DFT results

[HSE06 on r²SCAN geometries (VASP)] SiC in #186, substitutional N on the C site at the (5,3) triple Shockley stacking fault on the (0001) plane, 4H crystal, Zhdanov numbers ordered toward the Si face, Q = +1, vs. the same defect on a hexagonal bulk site on the energetically favored side of the polar fault (remark: not checked against measurements; uncertain by about 0.01 eV from the potential step across the fault): site energy at 0.9 Å from the fault center toward the cation face (cubic stacking) = 0.242 eV, relative defect energy ΔE at a cubic (k) site 1.6 Å from the fault mid-plane towards the anion-polar face = 0.155 eV, relative defect energy ΔE at a cubic (k) site 4.1 Å from the fault mid-plane towards the anion-polar face = 0.090 eV
[HSE] α-quartz SiO2 in P3221, interstitial Li, charge 0, spin 1/2, about C1 symmetry, nucleus: O with 2 Si at 1.60 to 1.61 Å, 3.46 Å from the atom with the most spin (remark: this charge is never the stable one; its structure isn't quite that of the measured centre): ¹⁷O principal hyperfine coupling constant (smallest in magnitude) = -17.5 MHz, ¹⁷O principal hyperfine coupling constant (middle by magnitude) = -17.6 MHz, largest-magnitude principal value of the ¹⁷O hyperfine tensor = -21.7 MHz, core correction A1c to the ¹⁷O Fermi-contact hyperfine coupling = 0.59 MHz
[HSE06 ΔSCF] model 2 of the SiO2/Si(001) interface, O atom (bonded to 2 Si at 1.61 to 1.65 Å with an angle of 137°; 2.3 Å from the defect's centre; 0.3 Å into the amorphous SiO2 from the interface) at an O vacancy with added H (charge -1; 1.1 Å into the Si from the interface) in a stack (remark: atoms' shifts narrowly missed their lab check; one small model of the interface; the passivant doesn't stay bonded at the defect): O 1s CLS vs. the same atom with the defect absent = -0.42 eV
[r²SCAN] diamond (C), substitutional tungsten atom (remark: the spin is unsure): m_loc(W), q = -1, PAW-sphere projection = 0.81 μB